Computed values

We ran r2SCAN+rVV10 on H-covered Al(100) at a coverage of 18.9 H atoms/nm², starting from the clean surface (1.27 nm² supercell) (remark: from a provisional projection) and found that its mean ICOHP of the intact back bonds to Al before the modification (surface Al bonded to 3 H of the added atoms) is -2.06 eV and its mean ICOHP of the intact back bonds to Al after the modification (surface Al bonded to 3 H of the added atoms) is -1.54 eV.
We ran r2SCAN+rVV10 on AsEt3 adsorbed on bare Cu(111) (intact molecule, surface coverage 0.67 nm^-2) and found that its shortest bond from adsorbate As to surface Cu is 2.36 Å and its largest change in As-C bond length on adsorption is -0.015 Å.
When the band of the wag of PH2 bonded to Si (one mode per cell) at the reacting site after the step PH3(g) → PH2* + H* (at an adatom and the nearest rest atom (bare Si and bare Si)) on clean Si(111)-2×2 with adatoms (1.5 nm² surface cell) is calculated with rev-vdW-DF2 (remark: not checked against measurements; the product may have lower forms), the infrared intensity (per cell, field normal to the surface) is 0.2 km/mol.
We ran transition-state theory on rev-vdW-DF2//r2SCAN+rVV10 on tetraisopropoxohafnium adsorbed on methylated a-SiO2 (SiOCH model) with 2.8 Si-CH3 and 1.4 OH per nm² (surface cell area 1.45 nm²) (remark: not checked against measurements; one patch of a glass that a learned potential made; the slab may have a lower form) and found that its Arrhenius activation energy of molecular desorption (250 °C) is 1.06 eV, its log10 of the rate constant of molecular desorption in s⁻¹ (150 °C) is 9.4 and its log10 of the rate constant of molecular desorption in s⁻¹ (250 °C) is 11.8.
When wurtzite Al0.67Sc0.33N with Ca on 2.08% of the cation sites and Hf on 2.08% of the cation sites (stress-free, one quasi-random Al30Sc16HfCaN48 cell) is calculated with DFT-PBEsol, the static permittivity perpendicular to c (at fixed strain) is 10.18 and the static permittivity along c (at fixed strain) is 14.44.
We ran DD-PBE0 on N occupying the oxygen site in amorphous 3:2:1 In-Ga-Zn oxide (EF at the conduction band edge, referenced to half the total energies of N2 and O2) (remark: a learned potential made the glass; not checked against measurements, and a related check on crystals missed; a single hole may be bound too weakly) and found that its standard deviation over sites of the formation energy (charge 0) is 0.23 eV.
When the reaction La-O + NH3 → La-NH2 + H-O of one molecule with one La-O bond in amorphous LaAlO3 (at one 2.37 Å bond picked for a low product, with the attacked La bonded to 6 O, and the leaving O to 4 La at angles of 96°, 115° and 138° to the bond) is calculated with PBE0-D3(BJ) on r2SCAN+rVV10 geometries (remark: barely checked against measurements; a learned potential made the glass; other bonds change too; probably about 0.2 eV too low, to judge by coupled cluster on molecules; the search is unsure in glasses with a metal; includes the molecule's move from another atom, where it may react more easily; the attacked bond doesn't fully break), the activation barrier (from the molecule's lowest state beside the bond) is 1.87 eV.
We ran rev-vdW-DF2 on the reaction NH2NH* → NHNH* + H* on Ru(10-11) and found that its N-H distance in the transition state (breaking bond) is 1.37 Å, its magnitude of the transition state's imaginary frequency (rigid slab) is 1138 cm-1, its net Bader charge on the adsorbate in the transition state is -0.46 e and its zero-point correction to the forward barrier is -0.19 eV.
We ran PBE0-D3(BJ)//ωB97X-D3(BJ) on the gas-phase electron-impact reaction e + FNO2 → FNO⁺ + O + 2e with the cation as loosely bound fragments (remark: not checked against measurements) and found that its thermochemical threshold energy at 0 K is 15.17 eV.
We ran RPBE + defect scattering theory on Ag on Si's site in CoSi2 (Fm-3m) (remark: not checked against measurements) and found that its residual resistivity in the dilute limit is 18.5 μΩ cm per at.%.
We ran DFT-r2SCAN on tungsten atom replacing aluminum at the Σ3 [1-10](112) symmetric tilt grain boundary in IrAl of CsCl type (solute coverage of one atom per 0.88 nm²) (remark: not checked against measurements) and found that its segregation energy from a substitutional site in bulk IrAl (negative if bound) (most stable site) is -1.53 eV.
We ran DFT-r2SCAN on a Ga atom (bonded to 4 O; 3.40 Å from the defect) at an O vacancy holding one H (charge -1; as H on metal; the missing O was bonded to 1 In, 1 Ga and 2 Zn; nearest metals Ga at 1.9 Å, Zn at 2.0 Å, In at 2.2 Å, Zn at 2.7 Å and Ga at 3.5 Å) in amorphous InGaZnO4 of low density (5.53 g/cm³) (remark: not checked against measurements; a learned potential made the glass; it may ionize in a larger cell; metals trap two of the electrons, and in HSE06 such forms are almost never as stable as charge +1; without the cell's charged background, about 0.2 eV higher per unit of positive charge; with the core hole its sign may differ) and found that its initial-state Ga 1s binding-energy shift (relative to its element's mean in the defect-free film) is 0.40 eV and its initial-state Ga 1s binding-energy shift (relative to the same atom without the defect) is 0.20 eV.
When near-interfacial V_O defect with one H atom added, a-SiO2 on a-InGaZnO4, model #2 (1.3 angstroms inside the InGaZnO4 (amorphous) from interface 2) is calculated with DFT-HSE06 (remark: one site in one model; a lower structure may be missing; the passivant doesn't stay bonded at the defect; its depth differs with its charge; not checked against measurements), the binding energy (positive if bound) relative to interstitial H 5.0 Å into the amorphous InGaZnO4 (Fermi level at the VBM of amorphous InGaZnO4) is 0.86 eV and the binding energy (positive if bound) relative to interstitial H 5.0 Å into the amorphous InGaZnO4 (Fermi level at the CBM of amorphous InGaZnO4) is 0.86 eV.
We ran DFT-HSE06 on a Rh_Hf center in m-HfO2 (minimum-energy configuration at every charge state) (remark: not checked against measurements) and found that its transition level above valence band (0/-1) is 1.78 eV, its pressure coefficient of the transition level's height above the valence band (0/-1) is 10 meV/GPa and its pressure coefficient of the transition level's depth below the conduction band (0/-1) is -10 meV/GPa.
We ran ωB97M-V//r2SCAN+rVV10 on the reaction CH3* + H* → CH4(g) (recombinative desorption) at two bonded surface atoms (Ga-CH3 and As-H) on otherwise uncovered (110) surface of In0.5Ga0.5As (1.46 nm² supercell) (remark: not checked against measurements; one random arrangement of the alloy) and found that its reaction energy (to the separated products) is -0.17 eV, its reaction energy (to the adsorbed products, before desorption) is -0.37 eV and its desorption energy of the gaseous product is 0.20 eV.
When an O atom (bonded to 2 Ga and 2 Zn at 1.86 to 2.06 Å) in amorphous Ga-Zn oxide (Ga:Zn = 2:1) (defect-free, quenched sample 2) is calculated with HSE06 on r2SCAN geometries (remark: such values missed their lab check; a learned potential made the glass; the sign means little, as η is near 1), the quadrupole coupling C_Q of ¹⁷O is -2.62 MHz.
We ran ωB97M-V//r2SCAN+rVV10 on the reaction SnCl* + F* + SiCl4(g) → SnCl2* + SiFCl3(g) at a top Sn atom (originally bonded to 5 O and 1 F) on fluorinated rutile SnO2(110) surface with F coverage of 9.3 nm⁻² (1.29 nm² supercell) (remark: not checked against measurements; a state may be metastable; sensitive to the slab's thickness) and found that its reaction energy of the ligand's uptake is 2.05 eV.
We ran DFT-r2SCAN on a Zn atom (bonded to 4 O at 1.91 to 2.03 Å) in amorphous In-Ga-Zn oxide (In:Ga:Zn = 1:1:4) (defect-free, quenched sample 3) (remark: such values missed their lab check; a learned potential made the glass) and found that its quadrupole coupling C_Q of ⁶⁷Zn is -21.2 MHz and its field-gradient asymmetry η is 0.79.
When Ir(CH3C(O)CC(CH3)O)(acac)2 adsorbed on Ir(111) (acac: acetylacetonate) is calculated with r2SCAN+rVV10//rev-vdW-DF2 (remark: the same calculation in rev-vdW-DF2 missed its lab check), the formation energy (against Ir(s), CH4(g), H2O(g) and H2(g)) is 15.75 eV.
When the reaction P-O + NH3 → P-NH2 + H-O of one molecule with one P-O bond in phosphosilicate glass (P/Si molar ratio 0.125, simulated as Si32P4O74) (for one 1.56 Å bond taken as typical, with O (linking 1 P and 1 Si at 143°) displaced from the attacked P (4-fold coordinated by O)) is calculated with transition-state theory on r2SCAN+rVV10 (remark: not checked against measurements; the glass is a bond-switching model; other bonds change too; may be several orders of magnitude too high; the highest of 2 saddles; the H passes by way of another atom; a higher saddle may lie on the way; no tunnelling or back reaction), the log10 of the rate per bond in s⁻¹ (in equilibrium with the gas at 1 bar, 25 °C) is -20.1.
We ran HISS + one-dimensional multiphonon theory with HSE06 coupling on a Se_O center in alpha-Al2O3 (N↑ − N↓ equivalent to 0 μB at q = +2 and 1 μB at q = +1) (remark: one charge is never the lowest (negative U); a lower electronic state was found; one vibration describes it poorly; such values missed their lab check badly, and real capture can be far faster) and found that its direct multiphonon capture cross-section at 300 K (hole capture at charge +1) is 1.8e-18 cm².
We ran transition-state theory on r2SCAN+rVV10 on the reaction MoCl5 → MoCl4* + Cl* at a full inhibitor layer of acetic acid (bound by AcOH + OH* → C2H3O2* + H2O; 3.8 per nm²) on OH-terminated disordered RuO2 layer on Ru(0001) at 3.8 OH/nm², modelling native ruthenium oxide (cell footprint 1.57 nm², gas pressure set to 10 Pa) (remark: not checked against measurements; its electronic state is in doubt; one patch of a glass that a learned potential made; other bonds change too; with estimated vibrations) and found that its log10 of the reverse rate constant in s⁻¹ (400 °C) is 8.6 and its log10 of the forward rate per site in s⁻¹, ignoring the reverse reaction (400 °C) is 4.1.
We ran harmonic transition-state theory on r2SCAN+rVV10//rev-vdW-DF2 on the reaction CH3OH* + O* → CH3O* + OH* on Mo(110) (remark: the same calculation in rev-vdW-DF2 missed its lab check on barriers) and found that its log10 of the backward rate constant in s⁻¹ (300 °C, per site at unit coverages) is 7.8.
We ran r2SCAN+rVV10 on the removal of one surface atom as H2O(g) on reconstruction of the clean β-phase Ga2O3 (010) face, after HF adsorption (5.1 molecules nm⁻²) (1.37 nm² supercell) (remark: not checked against measurements; a rebuilt layer, which a real surface needn't reach; an upper bound) and found that its removal energy (at the easiest site found, with any ligands taken from the surface) is 2.78 eV.
When an O vacancy holding two H in amorphous In-Ga-Zn oxide (In:Ga:Zn = 2:1:1) (8 sampled sites that can trap electrons, Fermi level at the conduction band minimum) is calculated with DFT-HSE06 (remark: a learned potential made the glass; not checked against measurements), the share of sites whose stable charge is +2 is 100 %.
When gaseous MnOF2⁺ (cation of: difluorooxomanganese) is calculated with ωB97M-V//ωB97X-D3(BJ) (remark: spin-contaminated), the ground-state spin multiplicity is 3.
When diffusion of Ga-site Y via Ga vacancies in zinc-blende GaAs (path: the lowest for long-range travel, charge -3) is calculated with DD-r2SCAN (remark: the same calculation in r2SCAN missed its lab check), the migration volume (positive if pressure raises the barrier) is 1.0 Å³, the slope of the migration barrier with tensile biaxial strain in the (001) plane (minimum over orientations) is -53 meV/%, the slope of the migration barrier with tensile biaxial strain in the (001) plane (maximum over orientations) is 70 meV/%, the slope of the migration barrier with tensile strain under uniaxial stress along [110] (minimum over orientations) is -39 meV/% and the slope of the migration barrier with tensile strain under uniaxial stress along [110] (maximum over orientations) is 82 meV/%.
We ran r2SCAN on r2SCAN+rVV10 geometries on a surface Ru atom (bonded to 6 Al and 4 Ru, and to N of the adsorbate; 0.3 Å above the adsorbate-free surface's top heavy atom; one of 2 alike) beside intact adsorbed Ti(NMe2)4 on bare RuAl (110) substrate (at a coverage of 1.00/nm²) and found that its Bader charge of Ru (ground state) is -1.50 e and its Bader charge of Ru (with the core hole, counting its charge) is -1.37 e.
When polar Pca2₁ ZrO2 with cation-site fractions of 3.12% Mg and 3.12% Mo (0 GPa, Zr30MgMoO64 quasirandom supercell, single configuration) is calculated with DFT (LDA) (remark: not checked against measurements), the Hill bulk modulus is 213 GPa and the Hill shear modulus is 105 GPa.
When the gas-phase dissociative electron attachment e⁻ + EtCHO → CH3CHCHO + H⁻ (parent molecule: propanal) is calculated with B2GP-PLYP-D3(BJ)//ωB97X-D3(BJ) (remark: not checked against measurements), the thermochemical threshold energy at 0 K is 3.25 eV.
We ran HISS on substitutional W on an In site near the amorphous HfO2/amorphous In3GaZn2O8 interface (1.3 angstroms inside the In3GaZn2O8 (amorphous) from interface 1) (remark: one site in one model; the glass itself may hold the carrier; includes a wider rearrangement of the stack; the same calculation in HSE06 missed its lab check) and found that its transition level above valence band of amorphous In3GaZn2O8 (+3/+1) is 3.04 eV and its transition level above valence band of amorphous In3GaZn2O8 (+1/0) is 3.05 eV.
When the conversion of Ta(NH)F3* to Ta(HF)NF2* on N-terminated ε-TaN(10-11) is calculated with harmonic transition-state theory on optB88-vdW//rev-vdW-DF2 (remark: the same calculation in rev-vdW-DF2 missed its lab check on barriers; a lower path, on which other bonds change too, may exist; the barrier may be too low, as DFT didn't follow the whole path; a much lower path may exist), the log10 of the forward rate constant in s⁻¹ (200 °C) is -11.4, the log10 of the forward rate constant in s⁻¹ (300 °C) is -7.0, the log10 of the forward rate constant in s⁻¹ (400 °C) is -3.9 and the log10 of the backward rate constant in s⁻¹ (300 °C) is 6.8.